cotunnite HfO2, +1% biaxial strain parallel to (010)
functional: GGA-PBE
lowest optical phonon frequency at Γ (imaginary shown as negative): 77.17 1/cm
orientationally averaged electronic relative permittivity εr,∞: 5.675
isotropically averaged refractive index n(λ → ∞): 2.382
expt.: unstrained HfO2 (phase not stated): electronic permittivity = 4 (refractive index squared), refractive index = 2.08 (at 480 nm)

AlGa2N6Sc3 [Cm, No. 8], -0.8% biaxial strain parallel to (100)
functional: GGA-PBE
lowest optical phonon frequency at Γ (imaginary shown as negative): 114.0 1/cm
orientationally averaged electronic relative permittivity εr,∞: 6.309
isotropically averaged refractive index n(λ → ∞): 2.512

InGaSe2 [R3m], +3% biaxial strain in the (0001) plane
functional: PET-OMat-S+D3(BJ) (machine-learned potential)
lowest optical phonon frequency at Γ (imaginary shown as negative): 44.22 1/cm

NbP2Ta [Imm2, No. 44], -0.5% biaxial strain parallel to (010)
functional: PET-OMat-S (machine-learned potential)
lowest optical phonon frequency at Γ (imaginary shown as negative): 157.2 1/cm

Cl2Li5N [R-3m, No. 166], under 12 GPa
functional: GGA-PBEsol
lowest optical phonon frequency at Γ (imaginary shown as negative): 147.6 1/cm

C6Yb [P63/mmc, No. 194], -1.5% biaxial strain parallel to (0001)
functional: GGA-PBEsol
lowest optical phonon frequency at Γ (imaginary shown as negative): 57.95 1/cm

C2SiTi [P63mc, No. 186], +1.5% biaxial strain parallel to (0001)
functional: GGA-PBEsol
lowest optical phonon frequency at Γ (imaginary shown as negative): 88.45 1/cm

Al4PSb3 [Pmm2, No. 25], +1% biaxial strain parallel to (001)
functional: MACE-MPA-0+D3(BJ) (machine-learned potential)
lowest optical phonon frequency at Γ (imaginary shown as negative): 62.34 1/cm

MgO2Zn [Pmn21, No. 31], -1% biaxial strain parallel to (001)
functional: GGA-PBEsol
lowest optical phonon frequency at Γ (imaginary shown as negative): 72.26 1/cm
orientationally averaged electronic relative permittivity εr,∞: 3.685
isotropically averaged refractive index n(λ → ∞): 1.920

AgBP2S6, two-dimensional (2D) nanosheet, isotropic in-plane strain of +0.75%
functional: GGA-PBE
lowest optical phonon frequency at Γ (imaginary shown as negative): 36.66 1/cm

BiSbSe3 [R3m, No. 160]
functional: rev-vdW-DF2
lowest optical phonon frequency at Γ (imaginary shown as negative): 46.72 1/cm

Eu3Ga2La3O10 [Fmm2, No. 42]
functional: MACE-MPA-0 (machine-learned potential)
lowest optical phonon frequency at Γ (imaginary shown as negative): -132.8 1/cm